DFT results

| compound | space group | system | theory | remark | surface formation energy [J m-2] |
|---|---|---|---|---|---|
| RhCoZnAl (110) surface | F-43m, no. 216 | d_slab = 8.2 Å | LDA | doubtful: it includes the strain energy of another functional's geometry | 2.7 |
| Hf5NbRh4 (110) surface | P4/mmm, no. 123 | d_slab = 9.3 Å | HSE06 | doubtful: it includes the strain energy of another functional's geometry | 1.7 |
| Ni2AgIn2 (11-20) surface | P3m1, no. 156 | d_slab = 4.3 Å | r2SCAN | - | 1.1 |
| SrNiH6 (11-20) surface | R-3m, no. 166 | d_slab = 4.7 Å | r2SCAN+rVV10 | - | 0.7 |
| ordered InP0.2As0.4Sb0.4 (100) surface | I-4m2, no. 119 | d_slab = 4.4 Å | PET-OMat-S (machine-learned potential) | - | 0.3 |
| PtGaAl4 (110) surface | I41/amd, no. 141 | d_slab = 10.5 Å | LDA | doubtful: it includes the strain energy of another functional's geometry | 1.4 |
| Ir2Rh7 (11-20) surface | P-31m, no. 162 | d_slab = 4.6 Å | PET-OMat-S (machine-learned potential) | - | 2.4 |
| Ba2MnB2O6 | C2/m | (010) surface, 8.0 Å film | PBEsol | not the ground state | 0.9 |
| ordered TaW0.2Mo0.8 (110) surface | P4/mmm, no. 123 | d_slab = 9.0 Å | r2SCAN | - | 2.9 |
| Ca3IrIn3Ge2 | P-62m | (10-10) surface, 6.3 Å film | optB88-vdW | doubtful: it includes the strain energy of another functional's geometry | 1.0 |
| TiNb2Ru3 | P4/mmm | (110) surface, 10.7 Å film | r2SCAN | - | 2.4 |
| BaMnCoP2 (100) surface | I-4m2, no. 119 | d_slab = 5.7 Å | PET-OMat-S (machine-learned potential) | - | 1.2 |
| Ga2Al3O8 | C2/m | (100) surface, 13.5 Å film | r2SCAN+rVV10 | - | 1.4 |
| Co3Ni8 (100) surface | C2/m, no. 12 | d_slab = 3.8 Å | EAM (force field) | - | 2.8 |
| ZrInSn2 (110) surface | P4/mmm, no. 123 | d_slab = 10.9 Å | mBEEF | doubtful: it includes the strain energy of another functional's geometry | 0.6 |
| Y3PtPd2In3 | P-62m | (10-10) surface, 6.6 Å film | HSE12s | doubtful: it includes the strain energy of another functional's geometry | 1.3 |
| YZn3 | Pnma | (001) surface, 9.9 Å film | HSE06 | doubtful: it includes the strain energy of another functional's geometry | 1.2 |
| Sc2PBi (11-20) surface | P63/mmc, no. 194 | d_slab = 9.4 Å | HSE06 | doubtful: it includes the strain energy of another functional's geometry | 1.2 |
| AcSCl (110) surface | F-43m, no. 216 | d_slab = 7.4 Å | HSE06 | - | 0.5 |
| TaMo | P4mm | (110) surface, 9.0 Å film | EAM (force field) | - | 2.1 |
| LaNi3Zn2 | Cmcm | (110) surface, 6.1 Å film | MACE-MPA-0 (machine-learned potential) | - | 1.1 |
| AgCu9 (010) surface | C2/m, no. 12 | d_slab = 7.2 Å | optPBE-vdW | doubtful: it includes the strain energy of another functional's geometry | 1.4 |
| NiRhF6 | P312 | (11-20) surface, 9.5 Å film | HSE06 | doubtful: it includes the strain energy of another functional's geometry | 1.2 |
| MgZnGa (11-20) surface | P-6m2, no. 187 | d_slab = 13.0 Å | PBEsol+D3(BJ) | doubtful: it includes the strain energy of another functional's geometry | 1.4 |